- barium lanthanum niobium oxide Ba2LaNbO6 in C2/m, substitutional phosphorus on the oxygen site (5-fold site), substituted fraction x = 1/24: r²SCAN net spin magnetization integrated over the cell 1 μB, maximum local spin moment 0.497 μB
- Ti2NbCo3 in Imma, neutral Ti-on-Nb antisite, 24-atom cell, from the pure elements: r2SCAN+rVV10 formation enthalpy -0.33 eV
- ordered TiGe0.5Si1.5 in Pmm2, (110) facet, slab thickness = 4.5 Å: HSE calculated electronic band gap 0.00 eV
- Ca3Ir2Si4 in C2/m, neutral Ir-on-Si antisite (next to 3 Ir), 27-atom cell, from the pure elements: r2SCAN+SOC (remark: doubtful: it includes the strain energy of another functional's geometry) formation enthalpy 1.92 eV
- stannite InZn2CuS4, (100) facet, slab thickness = 13.6 Å: HSE calculated min. direct gap 2.381 eV
- intermetallic Mg2Au3Bi in P4/mmm, (110) facet, slab thickness = 9.4 Å: HSE calculated electronic band gap 0.00 eV
- TiMnCoGe in F-43m, (110) surface, 8.1 Å film: optPBE-vdW (remark: doubtful: it includes the strain energy of another functional's geometry) specific surface energy 2.09 J m⁻²
- intermetallic TaIrCu4 in F-43m: r²SCAN N(E) within ~0.4 eV of EF 0.331 states/eV per atom